Computed values

NaY2AgSe4 (P2/m), [010] axis strained uniaxially by -1% by HSE06 -> softest optical mode frequency at q = 0 (negative if unstable) 18.88 cm^-1